First-principles data

carbon on the oxygen site near the interface of a-SiO<sub>2</sub> on a-InGaZnO<sub>4</sub>, 2.5 Å into the amorphous InGaZnO4 from interface 2 / HSE (remark: one site in one model; one charge is only metastable; the glass itself may hold the carrier; includes a wider rearrangement of the stack; an unsure charge correction; its depth differs with its charge; this method missed its lab check) / Fermi level above the amorphous InGaZnO<sub>4</sub> VBM at which charge states +4 and -2 have equal formation energy 2.67 eV
zinc on the hafnium site near the interface of a-HfO<sub>2</sub> on a-InGaZnO<sub>4</sub>, 5.5 Å into the amorphous HfO2 from interface 2, at a site bonded to 7 O / r²SCAN (remark: one site in one model; a metastable level in HSE06; involves a charge at which the stack's own anions bond to each other; the same calculation in HSE06 missed its lab check) / Fermi level above the amorphous InGaZnO<sub>4</sub> VBM at which charge states 0 and -1 have equal formation energy 1.05 eV
an O vacancy with added N near the interface of amorphous Al2O3 on amorphous InGaZnO4, 6.4 Å into the amorphous InGaZnO4 from interface 1 / r²SCAN (remark: one site in one model; the glass itself may hold the carrier; the passivant doesn't stay bonded at the defect; includes a wider rearrangement of the stack; an unsure charge correction; its depth differs with its charge; the same calculation in HSE06 missed its lab check) / Fermi level above the amorphous InGaZnO<sub>4</sub> VBM at which charge states +5 and +3 have equal formation energy 0.34 eV